{"compound": "Ru(0001), with a quarter layer of O in hcp hollows (2×2)", "system": "surface Ru atom (bonded to 9 Ru, and to I of the adsorbate; 1.2 Å below the adsorbate-free surface's top heavy atom; one of 5 alike) beside reacted TiI4 (split into ITi (on O and Ru) and 3 × I (on Ru)), coverage 0.99 per nm²", "method": "r2SCAN+rVV10", "remark": "other products may be lower", "shortest Ru–Ru bond length [Å]": 2.55, "largest bond length d(Ru–Ru) [Å]": 2.76, "interatomic distance of the Ru-I bond (substrate to adsorbate) [Å]": 2.76}